Simulation summary

When Pd3BaAs in No. 129 is calculated with r2SCAN, the wavelength (dip in reflectance) is 450 nm and the reflectance (dip in reflectance) is 37 %.

When Nb8FeMn3O24 in No. 3 is calculated with HSE06, the calculated band gap is 2.56 eV.

When C9H5ClINO in No. 14 is calculated with r2SCAN+rVV10, the field gradient Vzz (Cl) is 37.2 ×10²¹ V/m², the field gradient's asymmetry (Cl) is 0.11, the quadrupole coupling size (Cl) is 73.5 MHz and the highest NQR line (Cl) is 36.8 MHz.

We ran r2SCAN+rVV10 on ordered La4Sb2.5As0.5 in No. 82 and found that its formation energy is -1.36 eV per atom.